DFT results

## 6H-zinc monosulfide, Cl dopant on a S site (site 2 of 3), Cl doping level: 16.7%
DFT-PBEsol results
remark: doubtful
total spin magnetic moment of the cell: 0.225 μB
largest local spin magnetic moment μ_spin: 0.070 μB

## niobium vanadium oxide NbVO5 (Cc), N dopant on an O site (site 3 of 5), N doping level: 5%
DFT (r2SCAN) results
total spin magnetic moment of the cell: 1 μB
largest local spin magnetic moment μ_spin: 0.578 μB

## β-cristobalite silicon(IV) oxide (I-42d), Ga dopant on a Si site, biaxial ε∥ = +1% on (001), doping level 1/8
PBEsol+D3 results
total spin magnetic moment of the cell: 1 μB
largest local spin magnetic moment μ_spin: 0.146 μB

## sinoite (disilicon dinitride oxide), neutral N vacancy, periodic cell with 30 atoms
DFT-PBEsol results
total spin magnetic moment of the cell: 1 μB
largest local spin magnetic moment μ_spin: 0.166 μB

## manganese(II) chromite (F-43m), neutral Mn vacancy (site 2 of 2), periodic cell with 28 atoms
PBE+U results
total spin magnetic moment of the cell: 27 μB
largest local spin magnetic moment μ_spin: 4.497 μB

## RuFeS4 (P2/m), neutral Ru vacancy, under +1.5% of biaxial strain in the (010) plane (on the ordered crystal's own axes), 24-atom cell
DFT-PBE results
total spin magnetic moment of the cell: 0.001 μB
largest local spin magnetic moment μ_spin: 0.000 μB

## AlSb (F-43m), neutral Al-on-Sb antisite, 32-atom cell
PBE+D4 results
remark: doubtful
total spin magnetic moment of the cell: 0.000 μB

## gallium aluminum phosphide GaAl5P6 (Pm), S dopant on a P site (site 6 of 6), substitution level 1/12
DFT (LDA) results
remark: doubtful
total spin magnetic moment of the cell: 0.000 μB
largest local spin magnetic moment μ_spin: 0.000 μB

## GeSi3O8 (Cmmm), Ag substituting for Si (site 1 of 2), 1 in 6
hybrid DFT (HSE06) results
remark: doubtful
total spin magnetic moment of the cell: 0.000 μB
largest local spin magnetic moment μ_spin: 0.000 μB

## ilmenite-type lithium metaniobate (R-3), N dopant on an O site, substitution level 1/24
r2SCAN+D3(BJ) results
total spin magnetic moment of the cell: 1 μB
largest local spin magnetic moment μ_spin: 0.605 μB

## Li2VAlO4 (Pmmn), neutral Li-on-V antisite, 32-atom cell
r2SCAN+rVV10 results
total spin magnetic moment of the cell: 4 μB
largest local spin magnetic moment μ_spin: 1.112 μB

## calcite-type aluminium orthoborate, Sn dopant on an Al site, substitution level 1/8
DFT-PBE results
total spin magnetic moment of the cell: 0.997 μB